Computed values

crystal & symmetry & case & theory & remark & result \\
\hline
cubic Ti$_3$TaC$_4$ & Pm-3m, no. 221 & - & r2SCAN meta-GGA & - & volume 10.4 Å³/atom \\
monoclinic La$_{11}$Ni$_8$Sb$_{11}$ & C2, no. 5 & - & r2SCAN+rVV10 & - & shear modulus 45 GPa; Young's modulus 113 GPa \\
CsCa2Cl5 & P-1 & - & HSE06 hybrid DFT & - & calculated band gap 6.77 eV \\
rhombohedral CsRbNi$_9$In$_{11}$ & R3m, no. 160 & - & r2SCAN+rVV10 & - & formation energy -0.16 eV/atom \\
NaSr4AuS4 & Cmcm & - & HSE06 hybrid DFT & - & calculated band gap 0.00 eV \\
orthorhombic Li$_5$ScS$_4$ & Pmmn, no. 59 & - & r2SCAN meta-GGA & - & bulk modulus 37 GPa \\
monoclinic ZnBe$_4$Se$_5$ & P2$_1$, no. 4 & - & r2SCAN+rVV10 & - & formation energy -0.91 eV/atom \\
orthorhombic GeAs$_2$Se & Pmc2$_1$, no. 26 & - & optB86b-vdW & - & density 5.36 g/cm³; energy above competing phases 97 meV/atom \\
CsAlSi3As4 & P2 & - & r2SCAN meta-GGA & - & net magnetic moment 0.00 μB/atom \\
cubic Zr$_3$Pd$_3$Sb$_4$(1 1 0) surface & I-43d, no. 220 & - & r2SCAN meta-GGA & - & adsorption energy of whole CH4 in r2SCAN -0.23 eV \\
cubic Ta$_6$NiOs(2 1 0) surface & Pm-3, no. 200 & spin polarisation off & r2SCAN meta-GGA & - & surface energy 3.07 J/m2 \\
LiPrCo26Ni14Al4B12 & R3m & - & r2SCAN meta-GGA & - & density 7.88 g/cm³; energy above competing phases 43 meV/atom; states at Fermi level 0.62 per eV per atom \\
monoclinic LiTlBa$_2$Mg$_4$W$_2$O$_8$(PO$_4$)$_4$(0 0 1) surface & C2, no. 5 & against: GaN & HSE06, as a correction to r2SCAN+rVV10 & - & ionisation energy by HSE06 10.55 eV; electron affinity by HSE06 6.51 eV \\
TiNbN2 & C2/m & (101) surface & r2SCAN meta-GGA & - & surface energy 1.46 J/m2 \\
orthorhombic InSnS$_2$Cl & Pnma, no. 62 & - & r2SCAN+rVV10 & - & net magnetic moment 0.00 μB/atom \\
triclinic Zr$_3$O$_3$N$_2$(0 1 1) surface & P-1, no. 2 & - & r2SCAN meta-GGA & - & ionization energy 5.67 eV \\
orthorhombic RbNa$_2$As & Pmmn, no. 59 & - & r2SCAN+rVV10 & - & formation energy -0.50 eV/atom \\
cubic V$_6$RhAl & Pm-3, no. 200 & - & r2SCAN meta-GGA & - & net magnetic moment 0.00 μB/atom \\
orthorhombic ordered Cs$_{0.5}$K$_{0.5}$Se(0 1 1) surface & Pmmn, no. 59 & - & band alignment in G0W0 (on r2SCAN's bands) & about 0.4 eV more on a face of like energy & ionisation energy by G0W0 5.01 eV; electron affinity by G0W0 at the most stable face 1.52 eV \\
rhombohedral CaMgS$_2$ & R-3m, no. 166 & - & r2SCAN meta-GGA & - & bulk modulus 70 GPa \\
La2NiPtO6 & P21/c & (010) surface & r2SCAN meta-GGA & - & surface energy 1.51 J/m2 \\
TbIr3B2 & P6/mmm & (20-21) surface & r2SCAN meta-GGA & - & surface energy 2.04 J/m2 \\
Hf3Pt4 & R-3 & neutral Hf vacancy, Hf-rich & r2SCAN meta-GGA & - & formation energy 3.11 eV \\
monoclinic Ti$_2$V$_2$Mo$_6$ZnGe$_3$C$_8$ & Cm, no. 8 & - & r2SCAN meta-GGA & - & net magnetic moment 0.00 μB/atom \\
hexagonal ordered LaGa$_{0.5}$Al$_{1.5}$ & P-6m2, no. 187 & - & r2SCAN meta-GGA & - & density 4.69 g/cm³; energy above competing phases 18 meV/atom; cohesive energy 4.18 eV/atom; states at Fermi level 0.52 per eV per atom \\
cubic Ag$_3$VS$_4$ & P-43n, no. 218 & - & r2SCAN+rVV10 & - & density 5.07 g/cm³; energy above competing phases 57 meV/atom; cohesive energy 3.76 eV/atom \\
monoclinic Ni$_{18}$SiSb$_{17}$ & Cm, no. 8 & - & r2SCAN meta-GGA & - & net magnetic moment 0.00 μB/atom \\
CaLaFeTaO6 & Pc & - & r2SCAN+U & - & largest atomic moment 3.45 μB; magnetisation 0.00 T; lead of parallel spins over the best other order -5 meV per magnetic atom \\
rhombohedral (CO$_2$)$_5$(BCl$_3$) & R3, no. 146 & - & r2SCAN+rVV10 & - & density 1.64 g/cm³; cohesive energy 5.38 eV/atom \\
trigonal Rb$_2$Si$_4$O$_9$ & P31m, no. 157 & - & r2SCAN+rVV10 & - & volume 16.8 Å³/atom \\
monoclinic AgCuTa$_2$O$_6$ & C2/m, no. 12 & - & HSE06 hybrid DFT & - & net magnetic moment 0.00 μB/atom \\
RbCdCl3 & Pnma & (100) surface & r2SCAN+rVV10 & - & surface energy 0.34 J/m2 \\